{"compound": "Cu2InScO4", "space_group": "P-3m1", "method": "PBE0", "calculated smallest direct gap [eV]": 3.912}
{"compound": "trigonal Mg3S2Se", "space_group": "P-3m1", "system": "biaxially strained by -2% in the (11-20) plane", "method": "PW91", "calculated smallest direct gap [eV]": 3.193}